Computed values

1. am-InGaZnO$_4$, O atom (bonded to 1 In, 1 Ga and 1 Zn; 3.19 Å from the defect) at interstitial H (charge -1; as H on metal; nearest metals In at 1.8 Å, In at 2.0 Å, Ga at 3.0 Å, Ga at 3.0 Å and In at 3.1 Å): LAK on r²SCAN geometries (remark: such values missed their lab check; a learned potential made the glass; usually not the lowest form at this charge; includes a lasting rearrangement of the glass) ¹⁷O quadrupole coupling constant (C_Q) 3.71 MHz